Computed values

- the reaction RhCl(PF3)2* + Al* → Rh(PF3)2* + AlCl* on Rh(211): r²SCAN+rVV10//rev-vdW-DF2 (remark: the same calculation in rev-vdW-DF2 missed its lab check; a bond is so stretched that an adsorbate may be little more than its pieces; the barrier may be far too high, as the path may not begin at the reactant's lowest pose; only an estimate, as no saddle converged; the slab's lower magnetic state isn't used) activation barrier from the separately adsorbed reactants 0.43 eV
- conversion of H$_2$O$_2$ and SiH(OH)(SiH$_3$)(OSiH$_3$) to H$_2$O and Si(OH)$_2$(SiH$_3$)(OSiH$_3$) in an aqueous medium, pure water as a continuum only, non-dissociated solutes at 1 mol/L: ωB97M-V/SMD//B3LYP-D4 (remark: checked against only a few measurements) Gibbs energy of reaction at 25 °C -449.7 kJ/mol, electronic energy of reaction -465.9 kJ/mol
- hafnium mononitride (Fm$\bar{3}$m, cubic), W randomly substituted for Hf, 6% of Hf sites, equivalent to 2.9 per 100 total lattice sites: LDA on PBEsol geometries density of states at the Fermi level 0.29 states/(eV atom)
- a-InGaZnO$_4$ (low density, 5.24 g/cc), In atom (bonded to 5 O at 2.06 to 2.15 Å), sample 1, generated by quenching, no defect introduced: HSE06 on r²SCAN geometries (remark: such values missed their lab check, which had only other elements; a learned potential made the glass) quadrupole coupling C_Q of ¹¹⁵In 233 MHz
- the gas-phase insertion MoO2Br2 + SiF2 → MoO2(SiBrF2)Br: transition-state theory with Eckart tunneling on PBE0-D3(BJ)//ωB97X-D3(BJ) (remark: the same calculation in ωB97M-V missed its lab check on rates; a lower saddle may exist; part of the path wasn't followed, so the barrier may be higher; may be far slower at low pressure) log10 of the rate constant in cm³ molecule⁻¹ s⁻¹ (100 °C, high-pressure limit) -14.3, log10 of the rate constant in cm³ molecule⁻¹ s⁻¹ (200 °C, high-pressure limit) -14.3, log10 of the rate constant in cm³ molecule⁻¹ s⁻¹ (300 °C, high-pressure limit) -14.3, log10 of the rate constant in cm³ molecule⁻¹ s⁻¹ (400 °C, high-pressure limit) -14.3
- Ga$_2$O$_3$ in the amorphous phase, O atom (neighbours Ga at 1.85 Å (which has 4 O), Ga at 1.89 Å (5 O), Ga at 2.04 Å (5 O); 2.37 Å from the defect) at an O vacancy (charge +2; the missing O was bonded to 3 Ga; nearest metals Ga at 2.1 Å, Ga at 2.1 Å, Ga at 2.3 Å, Ga at 2.7 Å and Ga at 3.1 Å): r²SCAN (remark: not checked against measurements; a learned potential made the glass; without the cell's charged background, about 0.2 eV higher per unit of positive charge; with the core hole its sign may differ) initial-state O 1s binding-energy shift (relative to its element's mean in the defect-free film) 0.23 eV, initial-state O 1s binding-energy shift (relative to the same atom without the defect) 0.95 eV
- α-cristobalite SiO$_2$(101) terminated by 4.9 non-geminal single silanol groups per nm², reaction O-Hf(C5H5)(OH)2* + H2O → O-Hf(OH)3* + CpH (co-reactant's ligand exchange; following O-H* + HfCp(NMe2)3 → O-Hf(C5H5)(NMe2)2* + HNMe2 and then O-Hf(C5H5)(NMe2)2* + H2O → O-Hf(C5H5)(NMe2)(OH)* + HNMe2 and then O-Hf(C5H5)(NMe2)(OH)* + H2O → O-Hf(C5H5)(OH)2* + HNMe2; the grafted Hf is bonded to one O of the surface), lateral cell area of 1.63 nm²: HSE06-D3(BJ)//r²SCAN+rVV10 (remark: r2SCAN+rVV10 missed its lab check on barriers; a higher saddle may lie on the way) activation barrier (from the adsorbed state) 1.40 eV, transition-state energy (relative to the separated reactants) 0.66 eV, reverse barrier (from the adsorbed products) 0.66 eV
- platinum silicide (Pnma, orthorhombic), site-exchange disorder, chemical long-range order 0.90 on a scale from 0 for random to 1 for ordered: LDA on PBEsol geometries (remark: the perfect host distorts too) density of states at the Fermi level 0.26 states/(eV atom), energy above the perfect crystal 0.085 eV/atom
- Li$_2$PtIn (F$\bar{4}$3m, cubic), geometry optimized at the r²SCAN level: LAK product ρλ of resistivity and mean free path (constant mean free path) 9.44 ×10⁻¹⁶ Ω m²
- gas-phase dissociative ionization e⁻ + NsBu2 → CH3CH2CH(CH3)NC(CH3)CH2CH3 + H⁺ + 2 e⁻, parent molecule: di-sec-butylaminyl radical: PBE0-D3(BJ)//ωB97X-D3(BJ) (remark: not checked against measurements) thermochemical threshold energy at 0 K 14.91 eV
- the reaction Al(CH3CH(CH2)CH3)3* + TiCpCl3* → Al(CH3CH(CH2)CH3)3Cl* + TiCpCl2* on Al-terminated Al3Ti(110): RPBE//rev-vdW-DF2 (remark: this method puts whole depositions too far uphill) reaction energy (each species adsorbed separately) -0.74 eV
- amorphous In-Ga-Zn-O (In:Ga:Zn = 2:1:1), O atom (bonded to 3 In and 1 Zn; 3.10 Å from the defect) at interstitial H (charge -1; as H on metal; nearest metals In at 1.8 Å, Ga at 2.4 Å, In at 2.6 Å, In at 3.2 Å and Zn at 3.4 Å): HSE06 on r²SCAN geometries (remark: such values missed their lab check; a learned potential made the glass; usually not the lowest form at this charge; includes a lasting rearrangement of the glass) quadrupole coupling C_Q of ¹⁷O 3.02 MHz